{"formula": "Ta3AlC2", "sg": "#194", "case": "dilute Si solute", "xc": "r²SCAN", "remark": "it replaces Al; with a chemical potential of -0.37 eV for the replaced atom", "heat of solution with respect to the pure elemental solute [eV]": 0.12}
{"formula": "orthorhombic Mo2C", "case": "dilute W solute", "xc": "r²SCAN", "remark": "it replaces Mo; with a chemical potential of -0.08 eV for the replaced atom", "heat of solution with respect to the pure elemental solute [eV]": 0.06}
{"formula": "ZrFe4P2", "sg": "P42/mnm", "case": "dilute Mo solute", "xc": "r²SCAN", "remark": "it replaces Fe; with a chemical potential of -0.03 eV for the replaced atom", "heat of solution with respect to the pure elemental solute [eV]": 0.61}
{"formula": "MgCu2-type LaAl2", "case": "dilute Si solute", "xc": "r²SCAN", "remark": "it replaces Al; with a chemical potential of -0.69 eV for the replaced atom", "heat of solution with respect to the pure elemental solute [eV]": -0.59}
{"formula": "YPd5Al2", "sg": "#139", "case": "dilute Cu solute", "xc": "r²SCAN", "remark": "it replaces Al; with a chemical potential of -1.57 eV for the replaced atom", "heat of solution with respect to the pure elemental solute [eV]": 0.09}
{"formula": "SrRuO3", "sg": "I4/mcm", "case": "dilute Mn solute", "xc": "r²SCAN", "remark": "it replaces Ru; with a chemical potential of -1.12 eV for the replaced atom", "heat of solution with respect to the pure elemental solute [eV]": -3.89}
{"formula": "Ta2GaC MAX phase", "case": "dilute Cu solute", "xc": "r²SCAN", "remark": "it replaces Ga; with a chemical potential of -0.21 eV for the replaced atom", "heat of solution with respect to the pure elemental solute [eV]": 0.61}
{"formula": "MgNi3B2", "sg": "#181", "case": "dilute Bi solute", "xc": "r²SCAN", "remark": "it replaces Mg; with a chemical potential of -0.94 eV for the replaced atom", "heat of solution with respect to the pure elemental solute [eV]": 2.01}
{"formula": "Ta3B2", "sg": "P4/mbm", "case": "dilute Si solute", "xc": "r²SCAN", "remark": "it replaces B; with a chemical potential of -1.85 eV for the replaced atom", "heat of solution with respect to the pure elemental solute [eV]": -1.15}
{"formula": "TaRhGe", "sg": "Pnma", "case": "dilute Sn solute", "xc": "r²SCAN", "remark": "it replaces Ge; with a chemical potential of -0.69 eV for the replaced atom", "heat of solution with respect to the pure elemental solute [eV]": 0.88}
{"formula": "V2IrB2", "sg": "Pnnm", "case": "dilute Co solute", "xc": "r²SCAN", "remark": "it replaces Ir; with a chemical potential of -0.35 eV for the replaced atom", "heat of solution with respect to the pure elemental solute [eV]": 0.08}
{"formula": "YSi2", "sg": "#191", "case": "dilute B at the Si position", "xc": "r²SCAN", "remark": "with a chemical potential of 0.0 eV for the replaced atom", "heat of solution with respect to the pure elemental solute [eV]": 0.13}
{"formula": "B20 MnSi", "sg": "#198", "case": "dilute Sb solute", "xc": "r²SCAN", "remark": "it replaces Si; with a chemical potential of -0.14 eV for the replaced atom", "heat of solution with respect to the pure elemental solute [eV]": 1.99}
{"formula": "LaRu4Sb12", "sg": "#204", "case": "dilute Al solute", "xc": "r²SCAN", "remark": "it replaces Ru; with a chemical potential of -0.98 eV for the replaced atom", "heat of solution with respect to the pure elemental solute [eV]": 0.15}
{"formula": "eta-AuSn4", "sg": "Ccce", "case": "dilute Ir solute", "xc": "r²SCAN", "remark": "it replaces Au; with a chemical potential of -0.29 eV for the replaced atom", "heat of solution with respect to the pure elemental solute [eV]": -1.25}
{"formula": "Zr2InN", "sg": "#194", "case": "dilute Ag solute", "xc": "r²SCAN", "remark": "it replaces In; with a chemical potential of -0.57 eV for the replaced atom", "heat of solution with respect to the pure elemental solute [eV]": 0.35}